- trigonal zirconium tin platinum sulfide ZrSnPtS6 in No. 156, zirconium-site tantalum (Ta_Zr), 1 of 4 replaced: DFT-LDA (remark: doubtful) M_tot per cell 0.002 Bohr magnetons, max. atomic spin moment m_s 0.001 Bohr magnetons